## V_O with 2 added F near the a-ZrO2/a-Al2O3 interface, a-Al2O3 side of interface 1, d = 0.1 Å
TASK results
remark: one site in one model; a metastable level in HSE06; the glass itself may hold the carrier; a nearby site is lower; a lower state of another sort isn't counted; includes a wider rearrangement of the stack; involves a charge at which the stack's own anions bond to each other; its depth differs with its charge; the same calculation in HSE06 missed its lab check
transition level above valence band of amorphous ZrO2 (+2/+1): 0.09 eV